Calculated properties

O_i near the SiO2/Si0.75Ge0.25(001) interface, Si0.75Ge0.25 strained to Si, 2.4 Å into the amorphous SiO2 from interface 1, bonded to 2 Si at charge 0, bonded to 2 Si at charge -2, Fermi level at the VBM of Si0.75Ge0.25, against O2 molecules by HISS (remark: one site in one model; the defect moves or rebonds away from this site; its depth differs with its charge; not checked against measurements) => defect formation energy E_f for q = -1 1.50 eV
wurtzite AlN [P63mc], Ge on Al's site next to a vacancy of Al, charge 0, spin 1, about C1 symmetry, nucleus: Ge with 4 N at 1.79 to 1.90 Å, part of the defect, 3.75 Å from the atom with the most spin by HSE06 (remark: the isotropic part lacks core polarization) => isotropic hyperfine coupling A_iso of the ⁷³Ge nucleus 0.33 MHz, ⁷³Ge axial hyperfine parameter b (defined by A∥ = a + 2b) 0.03 MHz
Si(OSiH3)(OH)F-OSiH3 + OH⁻ + N(CH3)4⁺ reaction (aqueous, Si-O cleavage, SiO2 cluster model), 3 additional explicit water molecules, 1 M preassociated etchant, associative pathway by r²SCAN-D4/SMD//B3LYP-D4 (remark: this method missed its lab check) => free energy of activation ΔG_act (25 °C, max. rise from reactants or any prior minimum) 55.5 kJ mol⁻¹, log10 of the Eyring rate constant per bond (s⁻¹) at 25 °C and 1 M preassociated etchant 3.1
polar o-Hf0.25Zr0.75O2 with 6.25% of the cations replaced by Gd and 1.56% of the O sites left vacant as compensation, zero stress, single Zr23Hf7Gd2O63 SQS, lowest-energy unconstrained switching path found, 32 f.u. reversed by LDA (remark: not checked against measurements) => energy barrier for polarization reversal 28.7 meV per formula unit
wurtzite ZnO, Cu–Li defect pair (Cu_Zn–Li_i), charge 0, Cs symmetry, local vibrational mode: the 2nd highest of 7 by PBEsol at r²SCAN's lattice (remark: its lab check passed, but had no case like this) => ω_harm 641 cm⁻¹
β-Si3N4(0001) covered with NH2 (6.0 nm⁻²) and NH (6.0 nm⁻²), band of the bend of NH bonded to Hf and Si (one mode per cell) at the reacting site after the step N-H* + N-Hf(NH2)3* → (N)2Hf(NH2)2* + NH3 (earlier: HfCl4 binds at N-H and loses Cl as HCl, then NH3 replaces the grafted group's Cl with NH2, releasing HCl (three times)), cell covering 1.5 square nanometres by PBEsol (remark: not checked against measurements; the product may have lower forms; rough, from few k-points) => IR intensity per cell summed over both in-plane directions 350 km/mol
alpha-Al2O3, C–Mg defect pair (C_Al–Mg_Al), charge +1, spin 1/2, about C1 symmetry, nucleus: O with 2 Al at 1.82 to 1.91 Å and 1 Mg at 1.96 Å, with the most spin by r²SCAN on HSE06 geometries => eQV_zz/h at the ¹⁷O nucleus -12.7 MHz, Voronoi atomic spin population ρ 0.739 electrons
C-type Sc2O3, interstitial K atom (K_i) by r2SCAN (remark: this charge state isn't settled) => shortest K–O bond length, q = -1 2.32 angstrom
wurtzite GaN [#186], Ca–vacancy defect pair (Ca_Ga–V_Ga), M_tot = 2 μ_B at q = -2, M_tot = 1 μ_B at q = -3 by DD-r²SCAN + one-dimensional multiphonon theory with HSE06 coupling (remark: one charge is never the lowest (negative U); the pair isn't bound at some charges; depends on where the coupling is taken; such values missed their lab check badly, and real capture can be far faster) => electron capture cross section by direct multiphonon emission at 300 K for the defect in charge state -2 9.6e-24 cm²
titanium nitride (TiN) [#225], cleavage fracture on a (100) plane decorated with Cr_Ti substitutional defects, Cr coverage 2.79 nm⁻², i.e. 1 per 4 surface primitive cells, neutral supercell, 2.12 Å interplanar spacing at the cut, both fracture faces terminated by Ti and N by PBEsol on rescaled r²SCAN geometries (remark: not checked against measurements) => change in unrelaxed cleavage energy per Cr atom with respect to the pristine crystal -0.30 eV, σ_max of the rigid traction–separation curve (estimated at the r²SCAN peak position) 33.5 GPa, relative change in peak traction compared with the pure crystal, estimated at the r2SCAN peak opening -0.2 %
isolated slab with 6 metal-atom layers built from bulk P42/nmc ZrO2 in the (101) orientation, indexed on a 3.6 × 3.6 × 5.2 Å cell, with 2 H2O taken up on each face, doped with 1 Si for Zr per 45 Å² cell, dopants in the outermost cation layer by one-shot HSE06 on r²SCAN+rVV10 orbitals and geometries (remark: not checked against measurements) => energy of solution of silicon from α-cristobalite, releasing monoclinic ZrO2 0.530 eV per Si
C [Fd-3m], Ga on C's site, charge 0, spin 1/2, about C3v symmetry, nucleus: C with 4 C at 1.49 to 1.56 Å, 1.49 Å from the atom with the most spin, mean of 3 alike by HSE06 => A(¹³C) principal value (smallest in magnitude) -6.15 MHz, ¹³C hyperfine principal value A2 (intermediate in magnitude) -14.5 MHz, ¹³C hyperfine tensor eigenvalue with the largest absolute value -15.7 MHz, core spin-polarisation contribution to the ¹³C Fermi contact term -1.40 MHz
nickel silicide (Ni3Si) [#221], one P atom captured by the Ni monovacancy, P coordination: 11 Ni + 1 Si, one Si atom shifted from Si site to Ni site by RPBE on rescaled r²SCAN geometries (remark: not checked against measurements; the small cell strains the interstitial, raising its energy) => interstitial P–vacancy binding energy without zero-point correction (positive = attractive) 3.43 eV, energy released when the vacancy captures an interstitial P atom (positive if exothermic, with r²SCAN zero-point correction) 3.47 eV
c-BN, C–C defect pair (C_B–C_N), charge +1, spin 1/2, about Cs symmetry, nucleus: N with 4 B at 1.55 to 1.59 Å, 2.52 Å from the atom with the most spin, mean of 2 alike by r²SCAN on HSE06 geometries (remark: in a test radical the isotropic part was over 25% off the all-electron value) => isotropic part of the nitrogen-14 hyperfine tensor 5.83 MHz, axial part b of the ¹⁴N hyperfine interaction (A∥ = a_iso + 2b) 3.29 MHz
ZnInGaO4 [R3m], Be on Ga's site, ordered model, charge +1 by HSE06 => distance between Be and its 5th closest O neighbour 2.43 angstrom, spring constant along the line from beryllium to the 5th closest oxygen atom 0.5 eV/Å²
MFM capacitor at 0 V (ferroelectric: Pca21 Hf0.5Zr0.5O2 (111), both electrodes: Pt (111)), 6 cation planes thick, ordered alloy, fcc Pt strained to fit the film, abrupt single-domain model, polarization counted from cubic fluorite, with 1 O removed for each outermost cation at its top interface, polarized toward the top interface by HSE06 band edges on the r²SCAN+rVV10 line-up (remark: this method missed its lab check; an electrode reconstructed; the film became polar in the plane at an interface) => conduction-band offset from the electrode Fermi level (P away from the interface) 2.60 eV, electron barrier Φe at the interface with positive bound polarization charge 1.62 eV, p-type SBH (polarization away from the interface) 3.10 eV, p-type Schottky barrier with polarisation pointing towards the interface 4.08 eV
rhombohedral AlLaO3, Si-for-La substitution (Si_La) by G₀W₀@r²SCAN + r²SCAN relaxation energies (remark: r2SCAN misplaces the host's 4f levels; the host's gap may be too narrow; not converged with the cell's size; not checked against measurements) => (-/+) level relative to the valence band maximum 3.75 eV
amorphous In-Ga-Zn oxide (In:Ga:Zn = 5:1:3), Zn atom (bonded to 5 O; 3.11 Å from the defect) at interstitial H (charge +1; as a hydroxyl; nearest metals In at 2.5 Å, In at 2.6 Å, Zn at 2.6 Å, In at 2.7 Å and Zn at 2.7 Å) by LAK on r²SCAN geometries (remark: such values missed their lab check; a learned potential made the glass) => C_Q (e²qQ/h) of ⁶⁷Zn -20.6 MHz
titanium carbide (TiC) [#225], one Ar atom captured by the Ti monovacancy, Ar adjacent to 5 Ti and 9 C, with off-site displacement of host C by r2SCAN => Bader charge on Ar -0.19 e, QTAIM atomic basin volume of Ar 14.6 Å³
gaseous P(SH)3, name: tris(sulfanyl)phosphine by binary-encounter-Bethe (BEB) theory on G0W0 levels//ωB97X-D3(BJ) (remark: not checked against measurements) => total electron-impact ionization cross section at 10 eV 0.252 Å², total electron-impact ionization cross section at 12 eV 1.51 Å², total electron-impact ionization cross section at 15 eV 4.00 Å², total electron-impact ionization cross section at 20 eV 8.18 Å², total electron-impact ionization cross section at 30 eV 13.3 Å², total electron-impact ionization cross section at 50 eV 16.6 Å²
elementary step Mo(N(CH3)2)4(NH3)* → Mo(N(CH3)2)4* + NH3* on the Mo/N-terminated β-Mo2N(001) surface by r²SCAN+rVV10//rev-vdW-DF2 (remark: the same calculation in rev-vdW-DF2 missed its lab check; may include the slab's own magnetism; the barrier may be far too high, as the path may not begin at the reactant's lowest pose; no saddle, as the path falls straight to the products; further bonds break past the saddle) => forward barrier on the proposed reaction coordinate, measured from the adsorbed reactant 0.54 eV
Sc,W-codoped polar orthorhombic HfO2 (Pca2₁) with 12.5% Sc and 6.25% W on the cation sites, zero external stress, random alloy modelled by one Hf26Sc4W2O64 SQS by r2SCAN (remark: not checked against measurements) => K_VRH 189 GPa, modulus of rigidity (Hill average) 106 GPa
HfSiO4 [I41/amd], Si on Hf's site next to a vacancy of O, charge 0, atom: Hf with 7 O at 2.10 to 2.30 Å, 2.2 Å from the defect by r²SCAN ΔSCF (remark: such values missed their lab check, which had only other elements; the frozen core may make Hf's shifts 10 to 20% too large) => Hf 4f XPS chemical shift relative to the defect-free host -0.43 eV, initial-state term of ΔEB(Hf 4f) (defective minus perfect crystal) -0.05 eV, final-state contribution to the Hf 4f core-level shift relative to the perfect crystal -0.38 eV
OCH3-functionalized α-cristobalite SiO2(101) at 4.9 nm⁻², one impact of a neutral 25 eV Ar atom, incident along the normal, on a line that passes 2.00 Å from H 1.9 Å above the top and 1.51 Å from H 0.6 Å above the top, slab at 0 K, at the moment of the greatest force on the projectile by r²SCAN+rVV10 on r²SCAN geometries (remark: not checked against measurements; one trajectory, not a mean) => potential energy with respect to the substrate at rest and the projectile at infinite separation 12.51 eV